Calculated properties

S substituting for Cu at the coincidence interface of Al-terminated θ-CuAl2(001) with Ti(0001), one impurity atom per 1.08 nm², near-coincidence match of 3:15 surface cells, in-plane rotation 15°, misfit accommodated by straining the titanium 0.1% and -3.6% / r2SCAN meta-GGA (remark: not checked against measurements; an idealized interface, with no sites tried inside the Ti; the partner has distorted; the host has moments that may be an artifact; the interface was relaxed in a higher electronic state; the conductor would break within itself first; the fracture surfaces are metastable) / free-surface segregation energy from its most stable form, off the lattice sites beside an empty Cu site, in bulk CuAl2 (negative if bound) (solute on the Ti fracture surface) -4.06 eV